First-principles data

* Ca<sub>2</sub>Ag (I4/mmm): PET-OMAD-S (machine-learned potential) (remark: without LO-TO splitting) top optical phonon 172 cm⁻¹
* PtPbSbO<sub>6</sub> (P312): DFT-HSE06 (remark: without LO-TO splitting) top optical phonon 639 cm⁻¹
* Ag2SiSe3 (Imm2): DFT-PBEsol energy of formation -0.20 eV per atom
* BaZrF6 (Fm-3m), on the lattice of SrZrF6: G0W0+BSE binding energy of the lowest direct exciton 3.695 eV, energy of the lowest bright exciton 8.077 eV, refractive index at 589 nm with excitons 1.434
* Ti3Co2Cu (P4/mmm), -1.5% biaxial strain in the (001) plane: DFT-r2SCAN volume 13.5 Å³ per atom
* InGa<sub>5</sub>AlSb<sub>7</sub> (R3m): DFT-HSE06 computed band gap 0.59 eV
* In<sub>4</sub>AsBi<sub>3</sub> (R3m): optPBE-vdW energy of formation -0.01 eV per atom
* CdHg<sub>2</sub>S<sub>2</sub>Se (C2): DFT (LDA) mean electron mass 0.62 electron masses